alpha-CF4 (space group C2/c) by the Bethe-Salpeter equation for an X-ray absorption spectrum (on r²SCAN's bands) => cross-section at the first peak of the C K edge by the Bethe-Salpeter equation 35.6 Mb
C2F6 (space group R-3) by the Bethe-Salpeter equation for an X-ray absorption spectrum (on r²SCAN's bands) => cross-section at the first peak of the C K edge by the Bethe-Salpeter equation 17.6 Mb
TaCOF7 (space group Cm) by the Bethe-Salpeter equation for an X-ray absorption spectrum (on r²SCAN's bands) => cross-section at the first peak of the C K edge by the Bethe-Salpeter equation 9.90 Mb
CS2 (carbon disulphide) (space group Cmce) by the Bethe-Salpeter equation for an X-ray absorption spectrum (on r²SCAN's bands) => cross-section at the first peak of the C K edge by the Bethe-Salpeter equation 12.1 Mb